First-principles data

Hf2Co7 [C2/m, no. 12] by rMS-RPBEl (remark: doubtful: it includes the strain energy of another functional's geometry) -> formation energy -0.26 eV per atom
Ba3Ga2Ge2 [Immm, no. 71] by PET-MAD-S 1.6 (machine-learned potential) -> shear modulus (Hill average) 23.90 GPa, Young's modulus (Hill average) 59.01 GPa, Poisson's ratio (Hill average) 0.235, longitudinal speed of sound in a polycrystal 3.605 km/s, transverse speed of sound in a polycrystal 2.123 km/s, elastic Debye temperature 222.6 K
C6H2F4O2 [P21/c], at 1 GPa by r2SCAN+D3(BJ) (remark: doubtful) -> hole mass (harmonic mean over directions) 7.045 m_e
C2H12F6N6Ti [C2/m, no. 12], under biaxial strain of -1.2% in the (001) plane by rVV10 -> volume 9.6 Å³ per atom
HgZn4S2Te3 [R3m], -1% biaxial strain in the (0001) plane by PET-OMAD-S (machine-learned potential) -> volume 25.1 Å³ per atom
Ga2AsSb [R3m, no. 160] by GGA-PBEsol -> volume 25.6 Å³ per atom
Sc5Hf3N8 [R-3m] by N12 -> density of states within about 0.4 eV of the Fermi level 0.209 states/eV per atom
InAlP2 [P-4m2], at 2 GPa by r²SCAN -> hole mass (harmonic mean over directions) 0.288 m_e